Simulation summary

## ScGa2AlN4 [R-3m]
OFR2 results
CBM effective mass: 0.54 mₑ